Simulation summary

crystal & case & functional & remark & energy of the segregated solute minus that of the solute on a substitutional site in bulk CuAl₂ [eV] \\
\hline
S substituting for Al at the metastable form of the Σ5 (310)[001] symmetric tilt grain boundary in θ-CuAl2 & substituting on the most open Al site, one solute atom per 0.91 nm² & DFT (r2SCAN) & not checked against measurements; the solute relaxes over 1 Å off that site & -0.53 \\